DFT results

UPdSb (P63/mmc)
functional: r²SCAN
mass per unit volume: 10.9 g/cc

triclinic MgCu₇Y₈O₂₀ (P1, #1)
functional: r²SCAN shifted to the HSE06 gap
threshold energy for direct absorption of 1 per micrometer: 3.56 eV
theoretical absorption onset relative to the band gap: 0.40 eV
threshold energy for direct absorption of 10 per micrometer: 4.27 eV
direct contribution to the absorption coefficient at 589 nm: 0.00 per μm
ideal solar conversion efficiency of a 0.5 micron thick PV cell without phonon-assisted absorption: 1.6 %

orthorhombic VNbB₄ (Immm, #71)
functional: r²SCAN
CIELAB lightness L*: 83
redness (a*): 1
b* value: 17
C*: 17

trigonal In₃Co₂La₉ (P-3m1, #164)
functional: r²SCAN
bare Drude plasma energy: 2.21 eV
ħω of the lowest plasmon: 10.61 eV
plasmonic figure of merit −ε′/ε″ at 633 nm: 0.05
absorptance averaged over the solar spectrum in the opaque limit: 42 %
visible transmittance T_vis at a film thickness of 10 nm: 25 %
spectral extent of optical hyperbolicity: 0.00 eV

orthorhombic Ru₂SrSi₂ (Fddd, #70)
functional: r²SCAN
spectral reflectance R(λ) at 450 nm: 45 %
spectral reflectance R(λ) at 550 nm: 42 %
spectral reflectance R(λ) at 633 nm: 43 %
spectral reflectance R(λ) at 650 nm: 43 %

tetragonal SnCuPd₂ (P4/mmm, #123)
functional: r²SCAN
DOS(EF): 0.36 per eV per atom

monoclinic PrP₅O₁₄ (P2₁/c, #14)
functional: r²SCAN
hole effective mass at 7° from the c axis: 19 mₑ
b-axis hole effective mass: 24 mₑ
effective mass of holes at 7° to the bc-plane normal: 43 mₑ

tetragonal Zn₂Y₃Ca (P4/mmm, #123)
functional: r²SCAN
ε″ (interband, 3 eV): 8.1
ε″ (interband, 5 eV): 4.4

monoclinic PtSbSe₄ (C2/m, #12)
functional: r²SCAN+rVV10
spectral reflectance R(λ) at 450 nm: 49 %
spectral reflectance R(λ) at 550 nm: 44 %
spectral reflectance R(λ) at 633 nm: 43 %
spectral reflectance R(λ) at 650 nm: 42 %

trigonal Cr₈Ta₃Ti (P3m1, #156)
functional: r²SCAN
bare Drude plasma energy: 3.03 eV
ħω of the lowest plasmon: 10.18 eV
absorptance averaged over the solar spectrum in the opaque limit: 38 %
visible transmittance T_vis at a film thickness of 10 nm: 10 %
spectral extent of optical hyperbolicity: 0.00 eV
⟨ε2^inter⟩ (800–2500 nm): 46

La2RuPt3Si4 (P-4m2)
functional: r²SCAN
real part of the dielectric function at 633 nm: 1.8
imaginary part of the dielectric function at 633 nm: 16

monoclinic Pu₂LiRb₃Se₆ (C2/m, #12)
functional: r²SCAN+rVV10
4p orbital population per Rb atom (occupied states): 6.0
occupied Rb 4p band centre relative to the VBM: -10.73 eV
6d orbital population per Pu atom (occupied states): 2.4
5f orbital population per Pu atom (occupied states): 5.1
occupied Pu 5f band centre relative to the VBM: -1.26 eV
4p orbital population per Se atom (occupied states): 4.7

orthorhombic CePb₂S₄ (Pbam, #55)
functional: r²SCAN+rVV10
3p orbital population per S atom (occupied states): 4.6
occupied S 3p band centre relative to the VBM: -2.05 eV

cubic InCuRhHf (F-43m, #216)
functional: r²SCAN
average Bader charge of Hf: 1.63 e
average Bader charge of Rh: -1.39 e
average Bader charge of Cu: -0.45 e
average Bader charge of In: 0.21 e

YBiO2S (P3m1)
functional: r²SCAN
ΔHf: -2.25 eV per atom

Y3Pt12Sn (P4/mmm)
functional: r²SCAN
5p orbital population per Sn atom (occupied states): 2.4
occupied Sn 5p band center relative to the Fermi level: -5.28 eV